Simulation summary

cubic Ca4P6Rh6Sc (Im-3m, no. 229); a learned potential, at 300 K with vibrations, on a structure that the potential relaxed and DFT didn't; volume at 300 K from a machine-learned potential including vibrational effects 16.52 A^3/atom
MgRuSn (P4/nmm); a learned potential, at 300 K with vibrations, on a structure that the potential relaxed and DFT didn't; volume at 300 K from a machine-learned potential including vibrational effects 19.65 A^3/atom